DFT results

At the r²SCAN ΔSCF on r²SCAN+rVV10 geometries level, a surface Ir atom (bonded to 9 Ir, and to O of the adsorbate; 0.1 Å above the adsorbate-free surface's top heavy atom; one of 2 alike) beside the adsorbed product of the step H2O → OH* + H* (H2O dissociates at a bond to H) on bare Ir(111) (coverage 0.98 per nm²) (remark: the product may have lower forms) shows an Ir 4f7/2 core-level binding energy (CLBE, Fermi-level reference, aligned to one measured peak) of 60.60 eV, an Ir 4f7/2 core-level shift with respect to the substrate line of -0.21 eV, an Ir 4f7/2 BE shift from the substrate line (initial-state part only) of -0.23 eV and a final-state relaxation term in BE(Ir 4f7/2) − BE(substrate Ir 4f7/2) of 0.02 eV.